Simulation summary

methylated amorphous SiO2 with 2.8 Si-CH3/nm² and 1.4 OH/nm² (model of SiOCH), reaction O-H* + Ru(EtCp)2 → O-Ru(EtCp)* + EtCpH (Ru(EtCp)2 = bis(ethylcyclopentadienyl)ruthenium) at a full inhibitor layer of (diethylamino)trimethylsilane (bound by SiMe3(NEt2) + H* → SiC3H9* + C4H11N; 0.7 per nm²), cell footprint 1.45 nm², gas pressure set to 10 Pa
functional: transition-state theory on r2SCAN+rVV10
remark: not checked against measurements; one patch of a glass that a learned potential made; the slab may have a lower form; with estimated vibrations
common logarithm of the net per-site reaction rate in s⁻¹ at 150 °C, competition from other reactions ignored: -23.8
common logarithm of the net per-site reaction rate in s⁻¹ at 250 °C, competition from other reactions ignored: -18.5
common logarithm of the net per-site reaction rate in s⁻¹ at 350 °C, competition from other reactions ignored: -15.4